Simulation summary

formula  space group  case  theory  remark  result
trigonal F6PdSrZn  P312  (11-20) surface plane, terminated by F over F and F  r2SCAN  -  sphere-integrated magnetic moment of the topmost palladium atoms 0.00 μ_B
rhombohedral Pd3Se2  R32  -  r2SCAN  -  mean atomic volume 19 Å³ per atom
Pr2O2Te  I4/mmm  Zr on Pr's site  r²SCAN with HSE06 band edges  further charges may be stable  N_unpaired (excluding 4f, q = +1) 0.00; N_unpaired (excluding 4f, q = 0) 1
orthorhombic BaS4Sm2  Pnma  (1 0 0) surface plane, terminated by Ba over S  r²SCAN+rVV10  -  outward relaxation of surface Ba atoms relative to the slab center -0.31 Å
rhombohedral KS2Yb  R-3m  (10-11) surface plane, terminated by half a layer of K over S  r2SCAN  -  sphere-integrated magnetic moment of the topmost ytterbium atoms 0.73 μ_B
orthorhombic AsCoNb  Pnma  dilute Al solute  r2SCAN  it replaces As  ΔH_soln (at solute saturation) 0.60 eV; solute relaxation volume 0.3 Å³ per solute atom
Na2CaZrSi2O7F2  P21/c  Al on Zr's site  r²SCAN with HSE06 band edges  further charges may be stable  emission bandwidth at room temperature for electron capture by a center of charge 0 0.84 eV
orthorhombic Ba2O5Re  Pnma  (0 0 1) surface plane, terminated by Ba over O, from the bulk band edges  HSE06  The ionisation energy lies outside the usual range, so it may be wrong  valence band maximum below the vacuum level 2.3 eV
(Bi0.9375As0.0625)2S3  Pnma  random alloy  r²SCAN+rVV10  -  formation energy -0.4 eV/atom
Ca3In2As4  Pnnm  Li on Ca's site, site 2a at 0 0 0, in the growth that favours it most  r²SCAN+rVV10 with HSE06 band edges  -  formation energy for E_F in the middle of the band gap 0.09 eV
hexagonal BFe4Gd  P6/mmm  (10-11) surface plane, terminated by half a layer of Gd over Fe  r2SCAN  -  sphere-integrated magnetic moment of the topmost gadolinium atoms 7.32 μ_B; sphere-integrated magnetic moment of the topmost iron atoms 3.00 μ_B
MgGeP2  I-42d  Li on Mg's site, in the growth that favours it most  r²SCAN with HSE06 band edges  further charges may be stable  formation energy for E_F in the middle of the band gap 0.72 eV